crystal  case  theory  remark  result
Ga vacancy point defect near the junction of GaN(0001) and Al0.5Ga0.5N lattice-coherent with it in the plane  3.5 Å into the Al0.5Ga0.5N from interface 2, the N face, (000-1), of GaN against Al0.5Ga0.5N, at a site bonded to 4 N  HSE06  one site in one model; this method missed its lab check  Franck–Condon (vertical) charge transition level, -2 → -3, above the GaN valence band edge 2.80 eV; E_relax after vertical transition (-2 → -3) 0.78 eV; Franck–Condon (vertical) charge transition level, -3 → -2, above the GaN valence band edge 1.41 eV; E_relax after vertical transition (-3 → -2) 0.61 eV; offset ΔQ of the potential energy minima in the configuration coordinate diagram, -2/-3 1.5 amu^½ Å
an Al vacancy near the interface of pseudomorphic Al0.25Ga0.75N on GaN(0001)  1.6 Å into the Al0.25Ga0.75N from interface 1, the Ga face, (0001), of GaN against Al0.25Ga0.75N, at a site bonded to 4 N  HSE06  one site in one model; the defect moves or rebonds away from this site; this method missed its lab check; includes rebonding  Franck–Condon (vertical) charge transition level, +4 → +3, above the GaN valence band edge 0.78 eV; E_relax after vertical transition (+4 → +3) 0.75 eV; offset ΔQ of the potential energy minima in the configuration coordinate diagram, +4/+3 15.3 amu^½ Å